First-principles data

PBEsol + Boltzmann transport with electron-phonon scattering gives alpha-titanium in #194 (remark: the same calculation in r2SCAN missed its lab check on Hall coefficients for a constant mean free path; the lattice has imaginary phonons at 295 K in one or more functionals) an initial slope dρ_H/dB of the ordinary Hall resistivity for B ∥ a at 295 K (negative if electron-like) of -0.900 ×10⁻¹⁰ m³/C, a low-field ordinary Hall coefficient RH at 295 K for B ∥ c of 1.68 ×10⁻¹⁰ m³/C and a directionally averaged low-field Hall coefficient R0 at T = 295 K of -0.040 ×10⁻¹⁰ m³/C.

r2SCAN + Boltzmann transport with a constant relaxation time gives Pd2Sn in Pnma (r2SCAN structure, axes b < a < c) (remark: this method missed its lab check on Hall coefficients for a constant mean free path; a component's sign depends on the scattering that is assumed) an initial slope dρ_H/dB of the ordinary Hall resistivity for B ∥ a at 295 K (negative if electron-like) of 0.741 ×10⁻¹⁰ m³/C, a weak-field ordinary Hall coefficient at 295 K with the magnetic field along the b axis of -3.04 ×10⁻¹⁰ m³/C, a low-field ordinary Hall coefficient RH at 295 K for B ∥ c of 1.84 ×10⁻¹⁰ m³/C and a directionally averaged low-field Hall coefficient R0 at T = 295 K of -0.153 ×10⁻¹⁰ m³/C.

r2SCAN + Boltzmann transport with a constant relaxation time predicts that H2Li2Pd in #139 (r2SCAN structure) (remark: this method missed its lab check on Hall coefficients for a constant mean free path; so anisotropic that a polycrystal's value can lie far from the mean) has an initial slope dρ_H/dB of the ordinary Hall resistivity for B ∥ a at 295 K (negative if electron-like) of -4.33 ×10⁻¹⁰ m³/C, a low-field ordinary Hall coefficient RH at 295 K for B ∥ c of -5.98 ×10⁻¹⁰ m³/C and a directionally averaged low-field Hall coefficient R0 at T = 295 K of -4.88 ×10⁻¹⁰ m³/C.

HSE06 + Boltzmann transport with a constant mean free path gives BaPdSi3 in #107 (r2SCAN structure) (remark: the same calculation in r2SCAN missed its lab check) an initial slope dρ_H/dB of the ordinary Hall resistivity for B ∥ a at 295 K (negative if electron-like) of 0.074 ×10⁻¹⁰ m³/C, a low-field ordinary Hall coefficient RH at 295 K for B ∥ c of 1.00 ×10⁻¹⁰ m³/C and a directionally averaged low-field Hall coefficient R0 at T = 295 K of 0.384 ×10⁻¹⁰ m³/C.

HSE06 + Boltzmann transport with a constant relaxation time predicts that Heusler AlHfNi2 (r2SCAN structure) (remark: the same calculation in r2SCAN missed its lab check on Hall coefficients for a constant mean free path; the mean Hall coefficient's sign depends on the scattering that is assumed) has a normal Hall coefficient at 295 K (low field, negative for n-type conduction) of 0.226 ×10⁻¹⁰ m³/C.

PBEsol + Boltzmann transport with electron-phonon scattering predicts that D022 titanium trialuminide in #139 (remark: the same calculation in r2SCAN missed its lab check on Hall coefficients for a constant mean free path) has an initial slope dρ_H/dB of the ordinary Hall resistivity for B ∥ a at 295 K (negative if electron-like) of 0.223 ×10⁻¹⁰ m³/C, a low-field ordinary Hall coefficient RH at 295 K for B ∥ c of 1.87 ×10⁻¹⁰ m³/C, a directionally averaged low-field Hall coefficient R0 at T = 295 K of 0.771 ×10⁻¹⁰ m³/C and a 295 K Hall mobility calculated from directional means (phonon scattering only) of 7.9 cm²/Vs.

LAK + Boltzmann transport with a constant relaxation time predicts that Pt5CdAs in P4/mmm (r2SCAN structure) (remark: the same calculation in r2SCAN missed its lab check on Hall coefficients for a constant mean free path) has an initial slope dρ_H/dB of the ordinary Hall resistivity for B ∥ a at 295 K (negative if electron-like) of 2.79 ×10⁻¹⁰ m³/C, a low-field ordinary Hall coefficient RH at 295 K for B ∥ c of 1.41 ×10⁻¹⁰ m³/C and a directionally averaged low-field Hall coefficient R0 at T = 295 K of 2.33 ×10⁻¹⁰ m³/C.

PBEsol + Boltzmann transport with a constant mean free path gives L12 ScPt3 in Pm-3m (r2SCAN structure) (remark: the same calculation in r2SCAN missed its lab check) a normal Hall coefficient at 295 K (low field, negative for n-type conduction) of 2.72 ×10⁻¹⁰ m³/C.

PBEsol + Boltzmann transport with a constant relaxation time gives NbIr in P4/mmm (r2SCAN structure) (remark: the same calculation in r2SCAN missed its lab check on Hall coefficients for a constant mean free path; the lattice has imaginary phonons at 295 K in one or more functionals) an initial slope dρ_H/dB of the ordinary Hall resistivity for B ∥ a at 295 K (negative if electron-like) of 1.51 ×10⁻¹⁰ m³/C, a low-field ordinary Hall coefficient RH at 295 K for B ∥ c of 0.970 ×10⁻¹⁰ m³/C and a directionally averaged low-field Hall coefficient R0 at T = 295 K of 1.33 ×10⁻¹⁰ m³/C.

r2SCAN + Boltzmann transport with a constant relaxation time predicts that B2Ni7Y3 in #194 (r2SCAN structure) (remark: this method missed its lab check on Hall coefficients for a constant mean free path) has an initial slope dρ_H/dB of the ordinary Hall resistivity for B ∥ a at 295 K (negative if electron-like) of -4.11 ×10⁻¹⁰ m³/C, a low-field ordinary Hall coefficient RH at 295 K for B ∥ c of -2.90 ×10⁻¹⁰ m³/C and a directionally averaged low-field Hall coefficient R0 at T = 295 K of -3.70 ×10⁻¹⁰ m³/C.

PBEsol + Boltzmann transport with a constant mean free path predicts that Heusler AlAu2Sc (r2SCAN structure) (remark: the same calculation in r2SCAN missed its lab check) has a normal Hall coefficient at 295 K (low field, negative for n-type conduction) of 1.30 ×10⁻¹⁰ m³/C.

r2SCAN + Boltzmann transport with a constant mean free path predicts that Heusler LuCu2In in Fm-3m (r2SCAN structure) (remark: this method missed its lab check; the mean Hall coefficient's sign depends on the scattering that is assumed; the bands' parts of the mean Hall coefficient nearly cancel, so unequal scattering could change even its sign) has a normal Hall coefficient at 295 K (low field, negative for n-type conduction) of 0.905 ×10⁻¹⁰ m³/C.